Calculations on BaTiAs2O8 (P-3, no. 147) with HSE yield a calculated band gap of 4.54 eV. With GGA-PBEsol, we obtain for W substituting for V in BaVS2O8 (R-3) (1 in 4) a net spin moment of the cell of 11 μB and a largest spin moment on one atom of 2.366 μB. With PET-MAD-S 1.6 (machine-learned potential), we obtain for a neutral Ge vacancy defect (site 4 of 7) in Ge11Si (R3, no. 146) (48-atom host supercell, Si-rich regime) a formation energy of 2.62 eV. Calculations on Sc5PdNi4 (P4/mmm, no. 123) with SevenNet-0 (machine-learned potential) yield a lowest optical phonon at the zone centre (negative if imaginary) of 36.74 cm⁻¹. With GGA-PBEsol, we obtain for a (010)-oriented ordered In0.8Al0.2P0.4As0.6 surface (Cm, no. 8) (t_film = 8.4 Å) an ionization potential of 5.16 eV. Calculations on Ta6Cr5Mn (Immm) with HISS yield a calculated band gap of 0.00 eV. Calculations on an As substitutional on O (site 2 of 3) in h-Fe3O4 (Cmcm, no. 63) (1 of 24 replaced) with GGA-PBEsol (remark: doubtful: the cells may differ in a second way, such as a distortion that only some of them made, so their differences needn't come from the stated change) yield a lattice constant a of 2.711 Å, a lattice constant b of 9.968 Å, a lattice constant c of 9.963 Å, a mean distance from the doped site to its 4 nearest neighbours of 2.223 Å and a change in volume per atom of 2.992 %. With DFT-LDA, we obtain for ZrNi2Te3 (P21/m, no. 11) a calculated band gap of 0.00 eV. With r²SCAN, we obtain for FeIr7 (Fm-3m, no. 225) a density of states within about 0.4 eV of the Fermi level of 0.827 states/eV per atom and a largest spin moment on one atom of 3.403 μB. With HSE, we obtain for a (110)-oriented V3PN surface (Cmcm, no. 63) (t_film = 11.7 Å) a work function of 3.82 eV. With PET-OMat-S (machine-learned potential), we obtain for MgBePbGeP4 (I-4, no. 82) a bulk modulus of 63 GPa. With HSE, we obtain for a (100)-oriented VAu3 surface (P4/nmm, no. 129) (t_film = 4.7 Å) a density of states within about 0.2 eV of the Fermi level of 0.255 states/eV per atom. Calculations on a (10-10)-oriented Sc3Ru2IrAl3 surface (P-62m, no. 189) (t_film = 5.9 Å) with GGA-PBEsol yield a calculated band gap of 0.00 eV. Calculations on HfMoZr4N6 (Pm, no. 6) with HSE yield a volume of 11.5 Å³/atom. With HSE12, we obtain for a (11-20)-oriented CaLaPTe surface (R3m, no. 160) (t_film = 15.1 Å) a calculated smallest direct gap of 1.550 eV. With HSE, we obtain for In2Ga2S5Se (C2) a calculated widest gap near the Fermi level of 0.937 eV and a calculated gap between filled and empty levels of 0.937 eV. With DFT-LDA, we obtain for Ca2LaYGa4Si4 (C2/m, no. 12) a density of states within about 0.4 eV of the Fermi level of 0.353 states/eV per atom. With HSE, we obtain for a (11-20)-oriented SrCrF6 surface (R-3m, no. 166) (t_film = 3.6 Å) (remark: doubtful: this k-mesh is coarse for a metal) an ionization potential of 9.69 eV. Calculations on a neutral Sr vacancy defect in Sr2Cu4GeAs3 (P-4m2, no. 115) (30-atom host supercell, chemical potentials taken from the elemental phases) with N12 (remark: doubtful: it includes the strain energy of another functional's geometry) yield a formation energy of 3.49 eV. With BEEF-vdW, we obtain for a (100)-oriented Cu3In surface (I4/mmm, no. 139) (t_film = 3.8 Å) a density of states within about 0.2 eV of the Fermi level of 0.454 states/eV per atom. With HISS, we obtain for a (110)-oriented NbWMo2 surface (F-43m, no. 216) (t_film = 4.5 Å) (remark: doubtful: it includes the strain energy of another functional's geometry) a surface energy of 3.32 J/m2. Calculations on a (101)-oriented BaMgBiH surface (P4/nmm, no. 129) (t_film = 8.4 Å) with HSE yield a calculated band gap of 1.52 eV. With r²SCAN+SOC, we obtain for ordered Hg0.5Zn0.5Se0.5Te0.5 (P1, no. 1) a calculated widest gap near the Fermi level of 0.213 eV and a calculated gap between filled and empty levels of 0.213 eV. Calculations on a (100)-oriented ordered GaP0.6As0.4 surface (Imm2, no. 44) (t_film = 3.9 Å) with r²SCAN yield an electron affinity of 3.60 eV. With HSE, we obtain for an O substitutional on N (site 1 of 3) in ZrNb3CN3 (P3m1, no. 156) (1 of 12 replaced) a density of states within about 0.4 eV of the Fermi level of 0.294 states/eV per atom. With HSEsol, we obtain for a neutral K vacancy defect (site 1 of 2) in K3Ta2FeO9 (P-3m1, no. 164) (30 atoms/cell) a calculated widest gap near the Fermi level of 0.947 eV, a calculated gap between filled and empty levels of 0.000 eV, a net spin moment of the cell of 7 μB and a largest spin moment on one atom of 2.666 μB. Calculations on a neutral Hf vacancy defect in HfV2Ga4 (I4/mmm, no. 139) (28-atom host supercell, chemical potentials taken from the elemental phases) with r²SCAN yield a formation energy of 2.06 eV. Calculations on Mn3Al3SiGe2 (Fmm2, no. 42) with r²SCAN yield a shear modulus (Hill average) of 136.0 GPa, a Young's modulus (Hill average) of 323.9 GPa, an energy of mixing from MnAlSi and MnAlGe in the I4mm structure of 7.973 meV/atom, a Poisson's ratio (Hill average) of 0.191, a longitudinal speed of sound in a polycrystal of 7.572 km/s and a transverse speed of sound in a polycrystal of 4.680 km/s. With r²SCAN+D3(BJ), we obtain for a (100)-oriented Mo3IrPt2 surface (P2/m, no. 10) (t_film = 14.6 Å) a work function of 5.09 eV. Calculations on the (010) surface of HfZr2N (Immm) (8.8 Å film) with DFT-LDA yield a surface energy of 2.13 J/m2. With GGA-PBEsol, we obtain for a (110)-oriented Sc5Ir4Pd surface (P4/mmm, no. 123) (t_film = 8.9 Å) a surface energy of 1.94 J/m2. With DFT-LDA, we obtain for the (0001) surface of Co2GaGe2 (P-3m1) (18.9 Å film) a density of states within about 0.2 eV of the Fermi level of 0.377 states/eV per atom.